- Ti2NbAl9 (space group I4/mmm), neutral niobium antisite on the titanium site (Nb_Ti), 48-atom cell, from the pure elements: r2SCAN+SOC (remark: doubtful: it includes the strain energy of another functional's geometry) formation energy -0.17 eV
- Ba3NbCr2O9 (space group P-3m1), neutral niobium antisite on the chromium site (Nb_Cr), 30-atom cell, from the pure elements: PBEsol formation energy -3.26 eV
- ZrTaIr6 (space group P4/mmm), neutral zirconium antisite on the tantalum site (Zr_Ta), 32-atom cell, from the pure elements: rMS-RPBEl (remark: doubtful: it includes the strain energy of another functional's geometry) formation energy -0.09 eV
- Pt2Au13 (space group P-1), neutral vacancy on the gold sublattice (V_Au) (site 4 of 7), 30-atom cell, Au-rich: PET-OMAD-S (machine-learned potential) formation energy 0.72 eV
- Au2In3Sn (space group P-4m2), neutral vacancy on the indium sublattice (V_In) (site 3 of 3), 24-atom cell, from the pure elements: r2SCAN+rVV10 (remark: doubtful: it includes the strain energy of another functional's geometry) formation energy 1.02 eV
- Ti2NbRu6Al3 (space group C2/m), neutral vacancy on the aluminum sublattice (V_Al) (site 2 of 2), 24-atom cell, from the pure elements: PBEsol formation energy 5.05 eV
- Sb4SSeTe4, neutral vacancy on the tellurium sublattice (V_Te) (site 1 of 4) in a sheet, 20-atom cell, from the pure elements: revTPSS (remark: doubtful: it includes the strain energy of another functional's geometry) formation energy 1.53 eV
- Cs2TiP2 (space group Ibam), neutral vacancy on the cesium sublattice (V_Cs), 30-atom cell, from the pure elements: vdW-DF2 (remark: doubtful: it includes the strain energy of another functional's geometry) formation energy 1.47 eV